Calculated properties

* NH2/H-terminated Si(100)-(2×1) (one of each per dimer, all NH2 on one side of the row), etch step (*Si)2(*SiH)Si(NH2) + H2O(g) + H2O(g) → (*Si)(*SiH)Si(NH2)(OH) + *SiH + H2O(g) (H2O breaking the Si-Si back bond, with a second H2O as the proton's relay), 1.18 nm² supercell: HSE06-D3(BJ)//r2SCAN+rVV10 (remark: not checked against measurements) energy of co-adsorption of both molecules prior to reaction (exothermic negative) -1.10 eV, energy of reaction for infinitely separated reactants and products -0.23 eV, E(separated products) − E(separated reactants) at the best site found -0.33 eV, energy change on forming the adsorbed products from the separated reactants -0.69 eV, energy required to desorb the volatile reaction product 0.47 eV
* α-cristobalite SiO2(101) surface with a single-silanol density of 4.9 nm⁻², reaction O-AlCl2* + H2O + H2O → O-AlCl(OH)* + HCl + H2O (co-reactant's ligand exchange; following O-H* + AlCl3 → O-AlCl2* + HCl; the grafted Al is bonded to one O and one OH of the surface), surface cell area 1.63 nm²: RPBE//r2SCAN+rVV10 (remark: not checked against measurements) binding energy of both co-adsorbed molecules before reaction, negative if bound -1.17 eV, E_rxn (separated products vs. separated reactants) 0.09 eV, pre-desorption reaction energy, from separated reactants to adsorbed products -0.14 eV, ΔE_des for release of both gas-phase products 0.23 eV